Calculated properties

crystal; case; functional; remark; closest beryllium–oxygen distance, charge state -1 [Å]; displacement of Be from the lattice site in charge state -1 [Å]
cubic Y₂O₃; point defect Be_Y, substitutional site 8a, coordination number 6 with O ligands, mean bond length at the site 2.28 Å; DD-RSH-CAM; this charge state isn't settled; 1.59; 1.10